Crystal; Space group; Case; Functional; Remark; Segregation energy E_seg (negative if favourable) in locally hexagonal stacking, 0.9 Å from the fault centre on the anion-face side [eV]; E_seg (cubic stacking, 1.6 Å from the fault midplane toward the cation face) [eV]
SiC; P63mc; Ti on Si's site at the quadruple Shockley stacking fault (4,4) on (0001), 4H polytype, Zhdanov numbers counted towards the Si face, charge 0, relative to its cubic site in the bulk; PBEsol on rescaled r2SCAN geometries (VASP); not checked against measurements; 0.082; 0.008